Calculated properties

When randomly distributed Ni_Al substitutional defects in nickel monoaluminide in Pm$\bar{3}$m (defect-to-lattice-site ratio 2.8:100, corresponding to 6% of the aluminum positions) is calculated with PBEsol, the typical nearest-neighbour Al–Al separation is 2.84 Å, the typical nearest-neighbor distance from Al to Ni is 2.45 Å and the typical nearest-neighbour Ni–Ni separation is 2.81 Å. We ran PBEsol on antisite mixing between the sublattices of HfAl in Cmcm (long-range order parameter S = 0.75, with 1 fully ordered and 0 fully disordered) (remark: a cell changed shape, which a film might not allow) and found that its typical nearest-neighbour Al–Al separation is 2.65 Å, its typical nearest-neighbor distance from Al to Hf is 2.84 Å and its typical nearest-neighbour Hf–Hf separation is 3.00 Å.